Compound & Space group & Case & Theory & Result \\
\hline
trigonal ordered Hf$_{0.75}$Zr$_{0.25}$Se$_{0.75}$Te$_{1.25}$ & P3m1, No. 156 & at a pressure of 3 GPa & N12-SX & D(E) averaged from about 0.4 eV below to about 0.4 eV above E$_{F}$ 0.155 states/eV per atom \\
tetragonal VTaNb$_{2}$Ge$_{4}$Sb$_{4}$ & I4mm, No. 107 & - & PBEsol & V/N 18 Å³ per atom \\
tetragonal ordered TaMo$_{0.75}$W$_{0.25}$ & P4/mmm, No. 123 & - & PET-OMAD-S (machine-learned potential) & lowest Γ-point phonon frequency excluding acoustic modes (imaginary reported as negative) 48.20 cm⁻¹ \\
NpTeO$_{5}$ & - & nanosheet & SOGGA & heat of formation -1.9 eV/atom \\